Simulation summary

MoTaW [Fmm2]; DFT-LDA; mean atomic volume 15.9 Å³/atom